Calculated properties

According to harmonic transition-state theory on rev-vdW-DF2, CH3CH2CH2CH* dissociation to CH3CH2CH2C* + H* on the IrAl(110) surface exposing both Al and Ir (remark: this method missed its lab check on barriers) has a 200 °C forward rate constant, log10(k/s⁻¹) of 8.1, a 300 °C forward rate constant, log10(k/s⁻¹) of 9.0, a 400 °C forward rate constant, log10(k/s⁻¹) of 9.7 and a base-10 logarithm of the per-site reverse rate constant in s⁻¹ at 300 °C and unit coverages of 2.8.
At the r2SCAN-D4//ωB97X-D3(BJ) level, the gas-phase dissociative ionization e⁻ + GaOBr → GaBr + O⁺ + 2 e⁻ (remark: not checked against measurements) shows a 0 K thermochemical limit for the reaction of 16.99 eV.
At the DD-r2SCAN level, a defect pair of a nitrogen-site vacancy and a gallium dopant on an aluminum site in wurtzite AlN (most stable configuration of each charge state) (remark: not checked against measurements) shows a P_min (q = 0), lowest principal value of the elastic dipole tensor P_ij (P > 0 for expansion) of -2.0 eV, a middle principal value of the elastic dipole tensor P_ij at q = 0 (positive = expands the crystal) of -0.5 eV and a P_1 in the 0 charge state (elastic dipole principal values ordered P_1 ≥ P_2 ≥ P_3, positive for dilatation of the crystal) of 6.0 eV.
According to r2SCAN, N on O's site next to Si on Hf's site in monoclinic HfO2 [P21/c] (charge +3, at a 3-fold site of O, C1 symmetry, local vibrational mode: the only one) has a kinetic energy distribution (KED) fraction for the N atom in the defect of 0.58, a fraction of the mode's kinetic energy on one O atom 1.42 Å from the defect N atom of 0.27, a fraction of the mode's kinetic energy on one O atom 1.46 Å from the defect N atom of 0.11 and a kinetic energy distribution (KED) fraction for the Si atom in the defect of 0.04.
At the CCSD(T)//ωB97X-D3(BJ) level, the dissociation of CF3CH2I into CH2ICF2 and F in the gas phase (parent molecule: 1,1,1-trifluoro-2-iodoethane) (remark: not checked against measurements) shows a BDE at 0 K of 5.22 eV.
According to r2SCAN, an O atom (bonded to 4 Zn; 2.77 Å from the defect) at an O vacancy holding two H (charge 0; as two H on metals; the missing O was bonded to 2 Ga and 1 Zn; nearest metals Ga at 1.8 Å, Zn at 2.0 Å, Zn at 2.5 Å, Zn at 2.6 Å and Zn at 3.5 Å) in amorphous Ga-Zn oxide (Ga:Zn = 1:2) (remark: such values missed their lab check; a learned potential made the glass; includes a lasting rearrangement of the glass) has a NQCC C_Q for ¹⁷O of 2.55 MHz and an asymmetry parameter η of the electric field gradient tensor of 0.05.
According to optB88-vdW//rev-vdW-DF2, MoCl4* → MoCl3* + Cl* on Mo(110) with 8.0 × 10¹⁴ Cl atoms/cm² present beforehand (1.12 nm² surface supercell) (remark: the same calculation in rev-vdW-DF2 missed its lab check on clean surfaces' barriers; the layer rearranges into a higher form than its reference, and a lower one may exist; an adsorbed state may be short-lived; the barrier may be far too high, as the path may not begin at the reactant's lowest pose) has a forward activation barrier from the adsorbed reactant of 0.48 eV.
According to B2GP-PLYP-D3(BJ)//ωB97X-D3(BJ), the gas-phase dissociative electron attachment e⁻ + WF5(OH) → WF4(OH)⁻ + F (remark: not checked against measurements; a ground state's spin is unsure) has a 0 K thermochemical limit for the reaction of 3.00 eV.
At the r2SCAN level, an interstitial Cu atom in phosphosilicate glass with P/Si ratio 1/8 (charge q = +1, E_F − E_VBM = E_g/2, mean of the per-cell minimum-energy sites) (remark: not checked against measurements; the glass is a bond-switching model) shows an incorporation energy with respect to bulk Cu of 1.54 eV and a solution energy relative to a free Cu atom of -2.36 eV.
At the PBE0-D3(BJ)/SMD//B3LYP-D4 level, the aqueous cleavage of the In-As bond of InCl2(H2O)-AsH2 (a cluster model of InAs) by HCl (3 further explicit waters, etchant at 1 mol/L, its parts already together, a path on which the metal first binds the new group) (remark: this method missed its lab check; the metal has fewer neighbors than in many solids, so may react far more easily than its film; the metal may hold too few waters; ωB97M-V's barriers on metals are below measured ones) shows a Gibbs energy of activation at 25 °C taken as the largest increase from the reactants or any preceding minimum of 46.5 kJ/mol and a log10(k_Eyring/s⁻¹) per bond at 25 °C with 1 mol/L pre-associated etchant of 4.6.
At the ωB97M-V//ωB97X-D3(BJ) level, gaseous Sb(OMe)2 (name: dimethoxoantimony) shows a contribution of antimony 5p atomic orbitals to the molecular orbital that loses an electron on vertical ionization of 84 %, a contribution of oxygen 2p atomic orbitals to the molecular orbital that loses an electron on vertical ionization of 12 % and a hole-orbital RMS radius (vertical ionisation) of 1.8 Å.
According to r2SCAN+rVV10, an O atom (in MoO2; bonded to Mo; one of 2 alike) of the adsorbed product of the step MoO2Cl* → MoO2* + Cl* (earlier: MoO2Cl2 dissociates at its bond to Cl) on pristine Pt(111) (surface concentration Γ = 0.94 nm⁻²) (remark: the program warned about the relaxation's electronic state; the product may have lower forms) has a length of the O–Mo bond of 1.69 Å and a height along the surface normal, measured from the adsorbate-free slab's topmost heavy atom of 3.2 Å.
At the r2SCAN+rVV10//rev-vdW-DF2 level, the reaction RuHCl3* + H* → RuCl3* + H2* on Al-terminated RuAl(100) (remark: the same calculation in rev-vdW-DF2 missed its lab check; a stray imaginary mode, so a lower structure may lie near; a lower minimum lies just before the saddle; no saddle was found on the path) shows an E_max(proposed path) − ΣE(separately adsorbed reactants) of 1.31 eV.
At the ωB97X-D3(BJ) level, gaseous TiF2(NMe2)2 (name: bis(dimethylamido)difluorotitanium) shows a charge on the Ti atom from Hirshfeld population analysis (HPA) of 0.60 e, a Hirshfeld charge per F atom of -0.27 e, a q_min (Hirshfeld, one NMe2 ligand) of -0.05 e and a highest net Hirshfeld charge of any dimethylamide ligand of -0.01 e.
At the HSE06 level, an O vacancy near the interface of amorphous Al2O3 on bixbyite In2O3(001) (7.2 Å into the bixbyite In2O3 from interface 2, total charge 0, reaction: the O vacancy + H2 → 2 H on its cations) (remark: one path at one site in one model; an end point may not be fully relaxed; not checked against measurements) shows a reverse activation energy of 1.39 eV.
At the r2SCAN-D4//ωB97X-D3(BJ) level, the gas-phase electron-impact dissociative ionization ZrCl2(OH)2 + e⁻ → Cl⁺ + ZrCl(OH)2 + 2e⁻ (remark: not checked against measurements) shows a 0 K thermochemical limit for the reaction of 18.10 eV.
At the r2SCAN ΔSCF on r2SCAN+rVV10 geometries level, an N atom (in C8H25MoN4; bonded to 2 C and Mo; one of 2 alike) of reacted Mo(NMe2)4 (turned into C8H25MoN4 (with H from the slab, on O)) on amorphous Al2O3 with 7.2 OH per nm² (coverage 0.90 per nm²) (remark: its lab check passed, but had no case like this; one small patch, and a learned potential made the glass; the surface is metastable, as it has a lower form; other products may be lower) shows a BE(N 1s) relative to E_vac of the surface prior to adsorption (single-line experimental calibration) of 403.91 eV.
According to HSE06 ΔSCF on r2SCAN geometries, a defect pair of hydrogen in an interstitial position and an aluminum dopant on an indium site in c-In2O3 (charge +1, on the In site with 6 O at 2.18 Å, atom: In with 6 O at 2.10 to 2.62 Å, 3.4 Å from the defect) (remark: such values missed their lab check, which had only other elements) has an In 3d binding energy shift with respect to the corresponding site in the pristine bulk of 0.68 eV and an In 3d core-level shift with respect to the site-averaged pristine bulk value of 0.69 eV.
According to r2SCAN, a Ga atom (bonded to 4 O; 2.43 Å from the defect) at interstitial H (charge -1; as a hydroxyl; nearest metals Ga at 2.4 Å, Zn at 2.5 Å, Zn at 2.5 Å, Zn at 2.7 Å and Ga at 2.7 Å) in amorphous In-Ga-Zn oxide (In:Ga:Zn = 1:3:2) (remark: not checked against measurements; a learned potential made the glass; metals trap two of the electrons, and in HSE06 such forms are almost never as stable as charge +1; includes a lasting rearrangement of the glass; without the cell's charged background, about 0.2 eV higher per unit of positive charge; with the core hole its sign may differ) has an initial-state gallium 1s core-electron binding energy minus its mean value in the film without defects of 0.31 eV and an initial-state Ga 1s core-level shift (CLS) from the same atom's binding energy in the pristine structure of 0.43 eV.
According to r2SCAN+rVV10, the reaction Si2H6(g) → Si2H5* + H* (dissociative adsorption) at facing atoms of two dimer rows (bare Si and bare Si) on clean Si(001)-(2×1) (surface cell area 2.36 nm²) (remark: not checked against measurements) has a pre-reaction adsorption energy, negative when bound of -0.63 eV.
According to RPBE, Ag at the coincidence interface of Cu(111) with N-terminated WC-type TaN(0001) (one solute atom per 0.66 nm², matched at 4:3 surface cells, rotated by 30°, TaN strained by -0.6% and -0.6%) (remark: the same calculation in r2SCAN missed its lab check; an idealized interface, with no sites tried inside the TaN; the fracture surfaces are metastable) has a Rice-Wang ΔW_sep per solute, solute retained on the cleaved Cu surface (< 0 embrittling) of -0.41 eV.
At the ωB97X-D3(BJ) level, the product complex (PC) for the ligand exchange In(CH3)3(g) + AlH3(g) → InH(CH3)2(g) + AlH2(CH3)(g) (spin-zero state) shows a r_Al–C (bond formed during the reaction) of 1.95 Å and a Mayer bond order for the aluminum–carbon bond established in the course of the reaction of 1.09.
According to HSE06, V_O near the m-HfO2(001)/a-SiO2 interface (a-SiO2 side, 3.5 Å from interface 2, site with 2 Si nearest neighbors) (remark: one site in one model) has a net spin magnetic moment in charge state 0 of 0.00 μB and a d(Si–Si), shortest across the vacancy in the 0 charge state of 2.30 Å.
At the ωB97M-V/SMD//B3LYP-D4 level, the transition state in the aqueous cleavage of the In-N bond of [In(OH)3-NH2]⁻ (a cluster model of InN in an alkali) by OH⁻ (3 further explicit waters, etchant at 1 mol/L, hydrolysis; at this point: In-N breaks) (remark: continuum solvation is poor at so high a charge) shows a Wiberg index of the scissile In–N bond to the leaving group of 0.07, a q_IAO(central In) of 1.48 e and an IAO-derived partial atomic charge on the N being displaced of -0.85 e.
According to r2SCAN+rVV10, the reaction HCl(g) → Cl(surface) + 1/2 H2(g) on TiN(111), with a full layer of O in the places of the next N, after adsorbing 12.9 Cl per nm² (surface unit cell of 0.93 nm²) (remark: not checked against measurements; a rebuilt layer, which a real surface needn't reach) has an average ΔE of reaction over the coverage range from zero to the present coverage of -0.43 eV.
At the HISS level, a Ge dangling bond (backed by two Ge and one O) near the interface of HfO2 on Ge(001) (0.4 Å into the Ge from interface 2, the lower (001) face of Ge against HfO2, total charge 0, reaction: Ge• + H2 → Ge-H + H) (remark: one path at one site in one model; the released atom ends up bonded, not free; not checked against measurements) shows a ΔE_TS vs. DB⁰ + H2(g) of 0.83 eV and a total-energy change from separated reactants to separated products of 1.36 eV.
At the optB88-vdW//rev-vdW-DF2 level, RhO(acac)* on Rh(211) (acac: acetylacetonate) (remark: the same calculation in rev-vdW-DF2 missed its lab check) shows a ΔE_form (ref. Rh(s), CH4(g), H2O(g), H2(g)) of 3.87 eV.
At the rev-vdW-DF2 level, Si(CH3)(CHCH2)* → SiCHCH2* + CH3* on Al-terminated θ-CuAl2(001) (remark: this method missed its lab check) shows a forward activation barrier from the adsorbed reactant of 1.17 eV.
According to harmonic transition-state theory on rev-vdW-DF2, the dissociation of SiI3OC(CH3)(CHC(CH3)(O))* into acac* and SiI3* on Ru/Si-terminated RuSi(110) (CsCl structure) (acac: acetylacetonate) (remark: this method missed its lab check on barriers; it probably has a faster way to split; only an estimate, as no saddle converged) has a base-10 logarithm of the per-site reverse rate constant in s⁻¹ at 300 °C and unit coverages of -3.5 and a log10 of the reaction probability per incident gas molecule at 300 °C of 0.0.
At the HSE06 level, a tungsten dopant on an aluminum site in cubic In3AlAs4 [P-43m] (ordered alloy) (remark: a further charge may be stable) shows a most positive stable charge of 1 e and a q_min (lowest stable charge state) of 0.00 e.
According to r2SCAN+rVV10, the reaction Si2H6(g) → SiH3* + SiH3* (dissociative adsorption) at two bonded surface atoms (bare Ge and bare Ge) on otherwise H-covered Ge(110) (1.36 nm² cell) has a product Si–Ge distance for the shorter of the two bonds formed in the reaction of 2.39 Å and a length of the longer of the two newly formed Si–Ge bonds in the product of 2.40 Å.
At the HSE06 ΔSCF on r2SCAN+rVV10 geometries level, an N atom (bonded to H and 2 C, and to Ga of the surface; donating an H bond to O) of intact adsorbed HNMe2 on amorphous InGaZnO4 with 6.9 OH per nm² (coverage 0.86 per nm²) (remark: not checked against measurements; one small patch, and a learned potential made the glass; the surface is metastable, as it has a lower form) shows a core-level N 1s binding-energy shift (relative to N bonded to H and 2 C in gaseous HNMe2) of 0.25 eV.